Calculated properties

Compound, Symmetry, Theory, Result, experimental value
Nb4Co4Si7, "I4/mmm, no. 139", DFT-r2SCAN, mean phonon frequency ⟨ω⟩ for Nb atoms 189 cm^-1; mean phonon frequency ⟨ω⟩ for Co atoms 239 cm^-1; mean phonon frequency ⟨ω⟩ for Si atoms 333 cm^-1, -
Ba3(PO4)2, R-3m, DFT-r2SCAN, mean phonon frequency ⟨ω⟩ for Ba atoms 102 cm^-1; mean phonon frequency ⟨ω⟩ for P atoms 632 cm^-1; mean phonon frequency ⟨ω⟩ for O atoms 470 cm^-1, -
Sc(IO3)3 (scandium iodate), "R-3, no. 148", r2SCAN+rVV10, mean phonon frequency ⟨ω⟩ for Sc atoms 272 cm^-1; mean phonon frequency ⟨ω⟩ for I atoms 195 cm^-1; mean phonon frequency ⟨ω⟩ for O atoms 420 cm^-1, -
Cu2InAlSe4, "I-4, no. 82", DFT-r2SCAN, mean phonon frequency ⟨ω⟩ for Cu atoms 113 cm^-1; mean phonon frequency ⟨ω⟩ for In atoms 123 cm^-1; mean phonon frequency ⟨ω⟩ for Al atoms 304 cm^-1; mean phonon frequency ⟨ω⟩ for Se atoms 158 cm^-1, -
NbCoB2, Pnma, DFT-r2SCAN, mean phonon frequency ⟨ω⟩ for Nb atoms 208 cm^-1; mean phonon frequency ⟨ω⟩ for Co atoms 246 cm^-1; mean phonon frequency ⟨ω⟩ for B atoms 585 cm^-1, -
HfAu3, "Pmmn, no. 59", DFT-r2SCAN, mean phonon frequency ⟨ω⟩ for Hf atoms 106 cm^-1; mean phonon frequency ⟨ω⟩ for Au atoms 92 cm^-1, -
RbF·H2O, Pnma, DFT-r2SCAN, mean phonon frequency ⟨ω⟩ for Rb atoms 77 cm^-1; mean phonon frequency ⟨ω⟩ for O atoms 330 cm^-1; mean phonon frequency ⟨ω⟩ for H atoms 1723 cm^-1; mean phonon frequency ⟨ω⟩ for F atoms 196 cm^-1, -
zinc-blende InSb, F-43m, r2SCAN+rVV10, average phonon frequency 118 cm^-1; Debye temperature from the mean lattice vibrational frequency 226 K; largest frequency gap in the phonon band structure 0 cm^-1; zero-point energy 21.9 meV atom⁻¹; isochoric specific heat capacity (298 K) 0.204 J g⁻¹ K⁻¹, "Debye temperature 200 K (calorimetric, limit at 0 K)"
Mn2(SO4)3 (manganese(III) sulfate), "R-3, no. 148", r2SCAN+U, mean phonon frequency ⟨ω⟩ for Mn atoms 258 cm^-1; mean phonon frequency ⟨ω⟩ for S atoms 669 cm^-1; mean phonon frequency ⟨ω⟩ for O atoms 510 cm^-1, -
C7H7MnN7O, Cc, r2SCAN+rVV10, mean phonon frequency ⟨ω⟩ for Mn atoms 175 cm^-1; mean phonon frequency ⟨ω⟩ for C atoms 851 cm^-1; mean phonon frequency ⟨ω⟩ for O atoms 496 cm^-1; mean phonon frequency ⟨ω⟩ for N atoms 642 cm^-1; mean phonon frequency ⟨ω⟩ for H atoms 1643 cm^-1, -
YMnSi, P4/nmm, DFT-r2SCAN, mean phonon frequency ⟨ω⟩ for Y atoms 143 cm^-1; mean phonon frequency ⟨ω⟩ for Mn atoms 184 cm^-1; mean phonon frequency ⟨ω⟩ for Si atoms 271 cm^-1, -
RbHB2P2O9, "P2_1/c, no. 14", DFT-r2SCAN, mean phonon frequency ⟨ω⟩ for Rb atoms 62 cm^-1; mean phonon frequency ⟨ω⟩ for H atoms 1420 cm^-1; mean phonon frequency ⟨ω⟩ for B atoms 835 cm^-1; mean phonon frequency ⟨ω⟩ for P atoms 657 cm^-1; mean phonon frequency ⟨ω⟩ for O atoms 566 cm^-1, -
Mg2B25, "P-4n2, no. 118", DFT-r2SCAN, mean phonon frequency ⟨ω⟩ for Mg atoms 305 cm^-1; mean phonon frequency ⟨ω⟩ for B atoms 696 cm^-1, -
Heusler Ni2TiGa, Fm-3m, DFT-r2SCAN, mean phonon frequency ⟨ω⟩ for Ni atoms 143 cm^-1; mean phonon frequency ⟨ω⟩ for Ti atoms 236 cm^-1; mean phonon frequency ⟨ω⟩ for Ga atoms 178 cm^-1, -
SrCo2(AsO4)2, "P-1, no. 2", r2SCAN+U, mean phonon frequency ⟨ω⟩ for Sr atoms 125 cm^-1; mean phonon frequency ⟨ω⟩ for Co atoms 198 cm^-1; mean phonon frequency ⟨ω⟩ for As atoms 327 cm^-1; mean phonon frequency ⟨ω⟩ for O atoms 455 cm^-1, -
RbUO2(NO3)3, R-3c, DFT-r2SCAN, mean phonon frequency ⟨ω⟩ for Rb atoms 65 cm^-1; mean phonon frequency ⟨ω⟩ for U atoms 136 cm^-1; mean phonon frequency ⟨ω⟩ for N atoms 927 cm^-1; mean phonon frequency ⟨ω⟩ for O atoms 463 cm^-1, -
Ca2GaGeN, "P2_1/m, no. 11", DFT-r2SCAN, average phonon frequency 218 cm^-1; Debye temperature from the mean lattice vibrational frequency 419 K; largest frequency gap in the phonon band structure 263 cm^-1; zero-point energy 40.6 meV atom⁻¹; isochoric specific heat capacity (298 K) 0.472 J g⁻¹ K⁻¹, -
Co5FeS8, F-43m, DFT-r2SCAN, average phonon frequency 269 cm^-1; Debye temperature from the mean lattice vibrational frequency 516 K; largest frequency gap in the phonon band structure 0 cm^-1; zero-point energy 50.0 meV atom⁻¹; isochoric specific heat capacity (298 K) 0.496 J g⁻¹ K⁻¹, -
alpha-cesium chloride, -, r2SCAN+rVV10, mean phonon frequency ⟨ω⟩ for Cs atoms 60 cm^-1; mean phonon frequency ⟨ω⟩ for Cl atoms 117 cm^-1, -
marcasite-type ruthenium diantimonide, -, DFT-r2SCAN, mean phonon frequency ⟨ω⟩ for Ru atoms 189 cm^-1; mean phonon frequency ⟨ω⟩ for Sb atoms 150 cm^-1, -
hexagonal lanthanum oxysulfide, "P-3m1, no. 164", DFT-r2SCAN, mean phonon frequency ⟨ω⟩ for La atoms 138 cm^-1; mean phonon frequency ⟨ω⟩ for O atoms 343 cm^-1; mean phonon frequency ⟨ω⟩ for S atoms 213 cm^-1, -
La2Rh2In, "P4/mbm, no. 127", DFT-r2SCAN, mean phonon frequency ⟨ω⟩ for La atoms 91 cm^-1; mean phonon frequency ⟨ω⟩ for Rh atoms 68 cm^-1; mean phonon frequency ⟨ω⟩ for In atoms 92 cm^-1, -
BaPtGeO6, "P312, no. 149", DFT-r2SCAN, average phonon frequency 352 cm^-1; Debye temperature from the mean lattice vibrational frequency 676 K; largest frequency gap in the phonon band structure 83 cm^-1; zero-point energy 65.5 meV atom⁻¹; isochoric specific heat capacity (298 K) 0.342 J g⁻¹ K⁻¹, -
Ga2TeSeS, Cc, r2SCAN+rVV10, mean phonon frequency ⟨ω⟩ for Ga atoms 172 cm^-1; mean phonon frequency ⟨ω⟩ for Te atoms 115 cm^-1; mean phonon frequency ⟨ω⟩ for Se atoms 135 cm^-1; mean phonon frequency ⟨ω⟩ for S atoms 250 cm^-1, -
AgAuIn2O4, P-6m2, DFT-r2SCAN, average phonon frequency 288 cm^-1; Debye temperature from the mean lattice vibrational frequency 552 K; largest frequency gap in the phonon band structure 52 cm^-1; zero-point energy 53.5 meV atom⁻¹; isochoric specific heat capacity (298 K) 0.274 J g⁻¹ K⁻¹, -
Cu2IrO5, "C2/c, no. 15", DFT-r2SCAN, average phonon frequency 354 cm^-1; Debye temperature from the mean lattice vibrational frequency 680 K; largest frequency gap in the phonon band structure 49 cm^-1; zero-point energy 65.9 meV atom⁻¹; isochoric specific heat capacity (298 K) 0.384 J g⁻¹ K⁻¹, -
NpAm6O12, "R-3, no. 148", DFT-r2SCAN, average phonon frequency 261 cm^-1; Debye temperature from the mean lattice vibrational frequency 500 K; largest frequency gap in the phonon band structure 43 cm^-1; zero-point energy 48.5 meV atom⁻¹; isochoric specific heat capacity (298 K) 0.215 J g⁻¹ K⁻¹, -
NiBSe3, "C2/m, no. 12", r2SCAN+rVV10, average phonon frequency 271 cm^-1; Debye temperature from the mean lattice vibrational frequency 520 K; largest frequency gap in the phonon band structure 283 cm^-1; zero-point energy 50.4 meV atom⁻¹; isochoric specific heat capacity (298 K) 0.344 J g⁻¹ K⁻¹, -
FeIn2S4, I-42m, r2SCAN+rVV10, mean phonon frequency ⟨ω⟩ for Fe atoms 177 cm^-1; mean phonon frequency ⟨ω⟩ for In atoms 124 cm^-1; mean phonon frequency ⟨ω⟩ for S atoms 248 cm^-1, -
Pd2Si (palladium silicide), "Pnma, no. 62", DFT-r2SCAN, mean phonon frequency ⟨ω⟩ for Pd atoms 138 cm^-1; mean phonon frequency ⟨ω⟩ for Si atoms 295 cm^-1, -
CsPrHgSe3, "Cmcm, no. 63", r2SCAN+rVV10, mean phonon frequency ⟨ω⟩ for Cs atoms 55 cm^-1; mean phonon frequency ⟨ω⟩ for Pr atoms 100 cm^-1; mean phonon frequency ⟨ω⟩ for Hg atoms 65 cm^-1; mean phonon frequency ⟨ω⟩ for Se atoms 129 cm^-1, -
Ca3Ir4Si4, "I-43m, no. 217", DFT-r2SCAN, mean phonon frequency ⟨ω⟩ for Ca atoms 164 cm^-1; mean phonon frequency ⟨ω⟩ for Ir atoms 130 cm^-1; mean phonon frequency ⟨ω⟩ for Si atoms 331 cm^-1, -